Formula, Case, Functional, Remark, Result
amorphous Ga-Zn oxide (Ga:Zn = 1:2), "O atom (bonded to 1 Ga and 3 Zn; 3.68 Å from the defect) at interstitial H (charge -1; as a hydroxyl; nearest metals Zn at 2.3 Å, Zn at 2.4 Å, Zn at 2.6 Å, Zn at 2.7 Å and Ga at 3.0 Å)", r2SCAN, "such values missed their lab check; a learned potential made the glass; metals trap two of the electrons, and in HSE06 such forms are almost never as stable as charge +1; includes a lasting rearrangement of the glass", quadrupole coupling C_Q of ¹⁷O -3.15 MHz; field-gradient asymmetry η 0.25
amorphous In-Ga oxide (In:Ga = 2:1), "O atom (bonded to 1 In and 2 Ga; 2.75 Å from the defect) at an O vacancy (charge 0; the missing O was bonded to 1 In and 2 Ga; nearest metals In at 1.5 Å, Ga at 1.9 Å, In at 3.2 Å, Ga at 3.2 Å and Ga at 3.4 Å)", r2SCAN, "such values missed their lab check; a learned potential made the glass; includes a lasting rearrangement of the glass; the sign means little, as η is near 1", quadrupole coupling C_Q of ¹⁷O -4.41 MHz; field-gradient asymmetry η 0.95
amorphous 1:1:2 indium-gallium-zinc oxide, "O atom (bonded to 1 Ga and 2 Zn; 1.60 Å from the defect) at interstitial H (charge +1; as a hydroxyl; nearest metals Ga at 2.5 Å, In at 2.7 Å, Zn at 2.7 Å, Zn at 2.7 Å and Zn at 2.9 Å)", LAK on r2SCAN geometries, such values missed their lab check; a learned potential made the glass, quadrupole coupling C_Q of ¹⁷O -2.56 MHz
amorphous ternary oxide containing indium and gallium in a mole ratio of 1 to 5, "O atom (bonded to 2 In and 1 Ga; 2.88 Å from the defect) at an O vacancy holding one H (charge -1; as H on metal; the missing O was bonded to 3 Ga; nearest metals Ga at 1.8 Å, Ga at 1.8 Å, Ga at 2.0 Å, Ga at 3.3 Å and Ga at 3.6 Å)", r2SCAN, "such values missed their lab check; a learned potential made the glass; metals trap two of the electrons, and in HSE06 such forms are almost never as stable as charge +1", quadrupole coupling C_Q of ¹⁷O 4.29 MHz; field-gradient asymmetry η 0.49
amorphous ternary oxide containing gallium and zinc in a mole ratio of 1 to 5, "O atom (bonded to 4 Zn; 2.84 Å from the defect) at an O vacancy (charge +2; the missing O was bonded to 4 Zn; nearest metals Zn at 1.9 Å, Zn at 2.0 Å, Zn at 2.3 Å, Zn at 2.4 Å and Ga at 2.9 Å)", r2SCAN, such values missed their lab check; a learned potential made the glass, quadrupole coupling C_Q of ¹⁷O -2.45 MHz; field-gradient asymmetry η 0.61
amorphous ternary oxide containing indium and gallium in a mole ratio of 3 to 1, "O atom (bonded to 2 In and 1 Ga; 2.99 Å from the defect) at an O vacancy holding one H (charge +1; as H on metal; the missing O was bonded to 3 In; nearest metals In at 2.2 Å, In at 2.5 Å, In at 2.6 Å, In at 2.8 Å and Ga at 3.0 Å)", LAK on r2SCAN geometries, such values missed their lab check; a learned potential made the glass, quadrupole coupling C_Q of ¹⁷O 4.26 MHz
amorphous In-Zn oxide (In:Zn = 1:5), "O atom (of a hydroxyl; neighbours Zn at 2.04 Å (which has 4 O), Zn at 2.05 Å (4 O), In at 2.14 Å (5 O); H at 0.979 Å; 0.98 Å from the defect) at interstitial H (charge +1; as a hydroxyl; nearest metals In at 2.5 Å, Zn at 2.5 Å, Zn at 2.6 Å, Zn at 2.8 Å and Zn at 2.8 Å)", HSE06 on r2SCAN geometries, such values missed their lab check; a learned potential made the glass; includes a lasting rearrangement of the glass, quadrupole coupling C_Q of ¹⁷O -5.25 MHz; field-gradient asymmetry η 0.67
amorphous 1:1:4 indium-gallium-zinc oxide, "O atom (bonded to 1 In and 3 Zn; 2.76 Å from the defect) at an O vacancy (charge 0; the missing O was bonded to 1 In and 3 Zn; nearest metals Zn at 1.5 Å, Zn at 1.6 Å, Zn at 1.6 Å, In at 2.4 Å and Zn at 3.6 Å)", LAK on r2SCAN geometries, such values missed their lab check; a learned potential made the glass, quadrupole coupling C_Q of ¹⁷O 3.87 MHz
amorphous ternary oxide containing indium and zinc in a mole ratio of 2 to 1, "O atom (bonded to 4 In at 2.09 to 2.27 Å), quenched sample no. 8, free of defects", LAK on r2SCAN geometries, such values missed their lab check; a learned potential made the glass, quadrupole coupling C_Q of ¹⁷O -1.54 MHz
amorphous ternary oxide containing indium and zinc in a mole ratio of 1 to 3, "O atom (bonded to 3 In and 1 Zn; 3.13 Å from the defect) at interstitial H (charge -1; as H on metal; nearest metals Zn at 1.7 Å, Zn at 1.8 Å, Zn at 2.4 Å, Zn at 3.0 Å and Zn at 3.3 Å)", LAK on r2SCAN geometries, such values missed their lab check; a learned potential made the glass; it may ionize in a larger cell; usually not the lowest form at this charge, quadrupole coupling C_Q of ¹⁷O 1.95 MHz
amorphous 5:1:6 indium-gallium-zinc oxide, "O atom (bonded to 4 In; to 3 In and 1 Zn without the defect; 2.38 Å from the defect) at an O vacancy holding one H (charge -1; as H on metal; the missing O was bonded to 3 In and 1 Zn; nearest metals Zn at 1.7 Å, In at 1.9 Å, In at 2.7 Å, Zn at 3.1 Å and In at 3.2 Å)", HSE06 on r2SCAN geometries, "such values missed their lab check; a learned potential made the glass; metals trap two of the electrons, and in HSE06 such forms are almost never as stable as charge +1", quadrupole coupling C_Q of ¹⁷O 3.71 MHz
amorphous ternary oxide containing indium and zinc in a mole ratio of 1 to 2, "O atom (bonded to 4 Zn; 3.04 Å from the defect) at interstitial H (charge -1; as a hydroxyl; nearest metals Zn at 2.5 Å, Zn at 2.6 Å, Zn at 2.7 Å, Zn at 2.8 Å and Zn at 2.9 Å)", r2SCAN, "such values missed their lab check; a learned potential made the glass; it may ionize in a larger cell; metals trap two of the electrons, and in HSE06 such forms are almost never as stable as charge +1; includes a lasting rearrangement of the glass", quadrupole coupling C_Q of ¹⁷O 2.90 MHz; field-gradient asymmetry η 0.59
amorphous 1:4:1 indium-gallium-zinc oxide, "O atom (of a hydroxyl; neighbours Ga at 2.00 Å (which has 5 O), Zn at 2.00 Å (4 O), Zn at 2.12 Å (4 O); H at 0.981 Å; 0.98 Å from the defect) at interstitial H (charge -1; as a hydroxyl; nearest metals Zn at 2.4 Å, Ga at 2.5 Å, Zn at 2.6 Å, Ga at 2.6 Å and In at 3.1 Å)", HSE06 on r2SCAN geometries, "such values missed their lab check; a learned potential made the glass; metals trap two of the electrons, and in HSE06 such forms are almost never as stable as charge +1; includes a lasting rearrangement of the glass", quadrupole coupling C_Q of ¹⁷O -4.52 MHz; field-gradient asymmetry η 0.55
amorphous In-Ga-Zn oxide (In:Ga:Zn = 2:1:1), "O atom (neighbours Ga at 1.90 Å (which has 3 O), Zn at 1.91 Å (4 O), In at 2.12 Å (5 O); 2.48 Å from the defect) at an O vacancy holding one H (charge -1; as H on metal; the missing O was bonded to 1 In, 1 Ga and 1 Zn; nearest metals Ga at 1.5 Å, In at 1.8 Å, Zn at 2.1 Å, In at 3.6 Å and In at 3.6 Å)", LAK on r2SCAN geometries, "such values missed their lab check; a learned potential made the glass; it may ionize in a larger cell; metals trap two of the electrons, and in HSE06 such forms are almost never as stable as charge +1", quadrupole coupling C_Q of ¹⁷O 4.31 MHz; field-gradient asymmetry η 0.66
amorphous 3:2:1 indium-gallium-zinc oxide, "O atom (bonded to 1 In, 1 Ga and 1 Zn at 1.82 to 2.23 Å), quenched sample no. 7, free of defects", LAK on r2SCAN geometries, such values missed their lab check; a learned potential made the glass, quadrupole coupling C_Q of ¹⁷O -3.39 MHz
amorphous In-Ga-Zn oxide (In:Ga:Zn = 2:3:1), "O atom (bonded to 2 In, 1 Ga and 1 Zn at 1.93 to 2.21 Å), defect-free, quenched sample 5", LAK on r2SCAN geometries, such values missed their lab check; a learned potential made the glass, quadrupole coupling C_Q of ¹⁷O -2.04 MHz
amorphous InGaZnO4 (cooled at 270 K/ps), "O atom (bonded to 1 In, 1 Ga and 2 Zn; 3.99 Å from the defect) at an O vacancy (charge +2; the missing O was bonded to 1 In, 1 Ga and 1 Zn; nearest metals Zn at 1.9 Å, In at 2.2 Å, Zn at 2.5 Å, Ga at 3.1 Å and Zn at 3.4 Å)", HSE06 on r2SCAN geometries, such values missed their lab check; a learned potential made the glass; includes a lasting rearrangement of the glass, quadrupole coupling C_Q of ¹⁷O 3.52 MHz
amorphous ternary oxide containing gallium and zinc in a mole ratio of 2 to 1, "O atom (bonded to 4 Zn; to 3 Zn without the defect; 3.58 Å from the defect) at interstitial H (charge +1; as a hydroxyl; nearest metals Ga at 2.4 Å, Zn at 2.5 Å, Zn at 2.6 Å, Ga at 2.7 Å and Ga at 3.0 Å)", HSE06 on r2SCAN geometries, such values missed their lab check; a learned potential made the glass; includes a lasting rearrangement of the glass, quadrupole coupling C_Q of ¹⁷O 2.53 MHz
amorphous Ga-Zn oxide (Ga:Zn = 5:1), "O atom (bonded to 2 Ga and 1 Zn at 1.81 to 1.99 Å), defect-free, quenched sample 6", r2SCAN with semicore states, "such values missed their lab check; a learned potential made the glass; the sign means little, as η is near 1", quadrupole coupling C_Q of ¹⁷O -4.74 MHz
amorphous In-Ga oxide (In:Ga = 1:1), "O atom (bonded to 3 In and 1 Ga at 2.08 to 2.26 Å), defect-free, quenched sample 6", r2SCAN with semicore states, such values missed their lab check; a learned potential made the glass, quadrupole coupling C_Q of ¹⁷O -2.45 MHz
amorphous In-Ga oxide (In:Ga = 1:2), "O atom (bonded to 1 In and 2 Ga; 2.92 Å from the defect) at an O vacancy holding two H (charge 0; as two H on metals; the missing O was bonded to 1 In and 2 Ga; nearest metals Ga at 2.0 Å, Ga at 2.2 Å, In at 2.3 Å, Ga at 2.8 Å and Ga at 3.5 Å)", HSE06 on r2SCAN geometries, such values missed their lab check; a learned potential made the glass, quadrupole coupling C_Q of ¹⁷O 5.79 MHz
amorphous 1:3:6 indium-gallium-zinc oxide, "O atom (bonded to 1 Ga and 2 Zn; 3.71 Å from the defect) at interstitial H (charge -1; as a hydroxyl; nearest metals Zn at 2.3 Å, Zn at 2.5 Å, Ga at 2.6 Å, Ga at 2.6 Å and Zn at 2.7 Å)", LAK on r2SCAN geometries, "such values missed their lab check; a learned potential made the glass; it may ionize in a larger cell; metals trap two of the electrons, and in HSE06 such forms are almost never as stable as charge +1", quadrupole coupling C_Q of ¹⁷O 4.78 MHz
amorphous In-Ga-Zn oxide (In:Ga:Zn = 3:1:1), "O atom (bonded to 2 In and 1 Ga; 2.81 Å from the defect) at an O vacancy with one H 2.8 Å away (charge -1; as H on metal; the missing O was bonded to 3 In; the metals nearest to the vacant site are In at 1.6 Å, In at 1.8 Å, In at 2.3 Å, In at 3.2 Å and Ga at 3.6 Å)", LAK on r2SCAN geometries, "such values missed their lab check; a learned potential made the glass; it may ionize in a larger cell; metals trap two of the electrons, and in HSE06 such forms are almost never as stable as charge +1", quadrupole coupling C_Q of ¹⁷O 3.70 MHz
amorphous In-Ga-Zn oxide (In:Ga:Zn = 2:1:3), "O atom (bonded to 2 Ga and 1 Zn; 1.63 Å from the defect) at an O vacancy holding two H (charge +2; as one H on metal and a hydroxyl; the missing O was bonded to 1 Ga and 3 Zn; nearest metals Zn at 1.9 Å, Zn at 2.0 Å, Zn at 2.3 Å, Ga at 3.1 Å and Zn at 3.4 Å)", LAK on r2SCAN geometries, such values missed their lab check; a learned potential made the glass, quadrupole coupling C_Q of ¹⁷O 3.59 MHz